Q: What does DFT (r2SCAN) give for a B2 RuSi(110) slab?
A: The work function φ is 5.0 eV.

Task: estimate the HSE with spin-orbit coupling, exact exchange interpolated by composition result for Ga₃InSb₄ (ε = −1.2%).
Answer: lowest X- or L-valley energy relative to the Γ conduction-band minimum 0.284 eV